Simulation summary

Task: estimate the r2SCAN on r2SCAN+rVV10 geometries result for one CO2 molecule in boron-doped amorphous silica (4 B per 15 Si, Si30B8O72 supercell) (at one cell's bottleneck, in a ring of 8 Si, 2 B and 10 O atoms, centred 1.78 Å from the nearest atom of the undisturbed glass, closest contact C to O 2.39 Å) (remark: not checked against measurements; the glass is a bond-switching model; a lower site may be missing).
Answer: percolation barrier for diffusion through the glass, measured from the deepest site 1.43 eV

Q: What does PBE0-D3(BJ)//ωB97X-D3(BJ) give for the gas-phase reaction GeH2(OCH3)2 + CH3OH → GeH(OCH3)3 + H2?
A: The enthalpy change of the reaction at 298 K is -30.5 kJ/mol.

Q: What does r2SCAN ΔSCF on HSE06 geometries give for an O atom (bonded to 2 Al at 1.71 to 1.75 Å and 1 In at 2.16 Å; 2.9 Å from the defect's centre; 0.9 Å into the amorphous In3GaZn2O8 from the interface) at an O vacancy (charge +2; 1.2 Å into the amorphous Al2O3 from the interface) in a stack of amorphous Al2O3 on amorphous In3GaZn2O8 (remark: atoms' shifts narrowly missed their lab check; one small model of the interface; includes a wider rearrangement of the stack)?
A: The O 1s core-level shift relative to the same atom in the defect-free structure is 0.68 eV.

Q: What does DFT (r2SCAN) give for Hf on Al's site next to interstitial O in alpha-Al2O3 (R-3c) (charge +1) (remark: such values missed their lab check)?
A: The initial-state chemical shift of the oxygen 1s binding energy for one atom 3.8 Å from the centre of the defect, referenced to the perfect lattice is 0.63 eV.

Task: estimate the HSE06 on r2SCAN geometries result for a Zn atom (bonded to 4 O; 3.36 Å from the defect) at interstitial H (charge +1; as a hydroxyl; nearest metals Ga at 2.4 Å, Zn at 2.6 Å, Ga at 3.2 Å, Zn at 3.4 Å and Zn at 3.6 Å) in amorphous Ga-Zn oxide (Ga:Zn = 1:1) (remark: such values missed their lab check; a learned potential made the glass; includes a lasting rearrangement of the glass).
Answer: ⁶⁷Zn quadrupolar coupling constant C_Q 20.9 MHz

Task: estimate the DD-r2SCAN result for the Pt_Si–Ge_Si pair in c-silicon (total magnetization (μB): 0 for q = 0, 1 for q = -1) (remark: the spin is unsure; the pair isn't bound at some charges; the carrier changes its orbital on the way; such barriers missed their lab check, and real ones can be far lower).
Answer: Marcus activation energy for electron capture by the defect in charge state 0 0.03 eV

Task: estimate the DFT (r2SCAN) result for an O atom (bonded to 2 In and 1 Ga; 3.12 Å from the defect) at an O vacancy with one H 2.6 Å away (charge -1; as H on metal; the missing O was bonded to 3 In; the metals nearest to the vacant site are In at 1.6 Å, In at 2.2 Å, In at 2.5 Å, In at 2.8 Å and Ga at 3.0 Å) in amorphous indium-gallium oxide (3:1 In:Ga) (remark: such values missed their lab check; a learned potential made the glass; it may ionize in a larger cell; metals trap two of the electrons, and in HSE06 such forms are almost never as stable as charge +1).
Answer: ¹⁷O C_Q 6.25 MHz and η (EFG) 0.14

Task: estimate the DD-PBE0 on HSE06 geometries result for the F_i–V_Ge pair in diamond-cubic germanium (#227) (at the measured lattice, charge 0, spin 1/2, about Cs symmetry, nucleus: Ge with 4 Ge at 2.44 to 2.47 Å, 6.08 Å from the atom with the most spin, mean of 2 alike) (remark: sensitive to the k-mesh; the isotropic part lacks core polarization).
Answer: isotropic component of the germanium-73 hyperfine tensor -16.7 MHz and ⁷³Ge axial hyperfine parameter b (defined by A∥ = a + 2b) -0.65 MHz

Q: What does DFT (r2SCAN) give for an O atom (bonded to 1 In and 2 Ga at 1.83 to 2.24 Å) in amorphous In-Ga-Zn oxide (In:Ga:Zn = 2:3:1) (defect-free, quenched sample 4) (remark: such values missed their lab check; a learned potential made the glass)?
A: The ¹⁷O C_Q is 5.02 MHz and the η (EFG) is 0.34.

Q: What does RPBE on r2SCAN geometries give for interstitial Mo in amorphous W2N (geometry-optimized from the largest cavities, site average) (remark: the same calculation in r2SCAN missed its lab check; a learned potential made the glass; some hops end in hardly any well; single hops understate the barrier to diffusion)?
A: The lowest barrier for a single hop is 1.07 eV.

Task: estimate the hybrid DFT (HSE06) result for V_N near the SiO2/GaN(1-100) interface (depth in GaN = 0.5 Å, relative to interface 1) (remark: one site in one model; one charge is only metastable; this method missed its lab check).
Answer: -1/-2 trap level above the GaN valence band edge 4.13 eV and -2/-3 trap level above the GaN valence band edge 4.66 eV

Task: estimate the r2SCAN+rVV10 result for the reaction Si-O + H2 → Si-H + H-O of one molecule with one Si-O bond in amorphous ZrSiO4 (at one 1.64 Å bond picked as typical, with the attacked Si bonded to 4 O, and the leaving O to 2 Si at an angle of 120° to the bond, at the transition state) (remark: a learned potential made the glass; other bonds change too; the highest of 2 saddles).
Answer: imaginary frequency ν‡ with the rest of the glass network frozen 1092 1/cm, d(Si–O) between the attacked and leaving atoms 1.82 Å, Si···H separation of the attacked centre and the guest molecule's attacking atom 1.63 Å, H–H separation between the attacking and transferring atoms of the molecule 1.21 Å and distance d(O–H) between the leaving and transferred atoms 1.12 Å